Calculated properties

[r2SCAN] cubic VMnRuGa (F-43m, No. 216): maximum spin moment within an atomic sphere = 3.08 Bohr magnetons
[r²SCAN+rVV10] triclinic C16H18Cl2N2O10Pd (P-1, No. 2): 2p-projected electron count per C site in the occupied bands = 2.5, VBM-referenced center of mass of the occupied C 2p partial DOS = -5.52 eV, 2p-projected electron count per O site in the occupied bands = 4.7, VBM-referenced center of mass of the occupied O 2p partial DOS = -4.08 eV, 3p-projected electron count per Cl site in the occupied bands = 5.5, VBM-referenced center of mass of the occupied Cl 3p partial DOS = -1.93 eV
[r²SCAN+rVV10 shifted to the HSE06 gap] monoclinic Cs2Ba3Cu2Sb2S10 (C2/m, No. 12): calculated absorption edge offset above Eg = 0.07 eV, absorption threshold for vertical transitions at α = 10 μm⁻¹ = 2.84 eV, coefficient of direct absorption for 589 nm light = 0.00 per μm, ideal solar cell efficiency η (thickness L = 0.5 μm, direct absorption) = 12.1 %
[r2SCAN] rhombohedral Sc8PTe3S3 (R-3m, No. 166): G-modulus = 47.5 GPa, Young's modulus = 118 GPa, ν = 0.24, calculated density = 4.36 g/cm3, B = 75.3 GPa, universal anisotropy index A^U = 0.45
[r²SCAN+rVV10] orthorhombic Rb4PbP2S8 (Ibam, No. 72): formation energy from the elements = -1.04 eV atom⁻¹
[r²SCAN+U] tetragonal Ba2FeO3F (P4/nmm, No. 129): average Bader charge of Ba = 1.57 e, average Bader charge of Fe = 1.80 e, average Bader charge of O = -1.36 e, average Bader charge of F = -0.87 e
[r2SCAN] tetragonal VMo5Al2 (P-4m2, No. 115): electric field gradient (EFG) Vzz at vanadium nuclei = 2.45 ×10²¹ V/m², EFG asymmetry parameter η at the V site = 0.00, magnitude of e²qQ/h at the V site = 3.08 MHz, maximum vanadium nuclear quadrupole resonance (NQR) frequency = 0.661 MHz, electric field gradient (EFG) Vzz at aluminum nuclei = 0.29 ×10²¹ V/m², EFG asymmetry parameter η at the Al site = 0.81
[r²SCAN shifted to the HSE06 gap] triclinic Pd(PO4)(OH) (P-1, No. 2): calculated absorption edge offset above Eg = 0.22 eV, absorption threshold for vertical transitions at α = 10 μm⁻¹ = 3.05 eV, coefficient of direct absorption for 589 nm light = 0.00 per μm, ideal solar cell efficiency η (thickness L = 0.5 μm, direct absorption) = 9.5 %